DFT results

Formula & Space group & Method & Calculated energy gap [eV] & measured \\
\hline
NbIr & P21/m & HSEsol & 0.00 & NbIr (phase not stated): band gap 0 eV (a metal, no gap) \\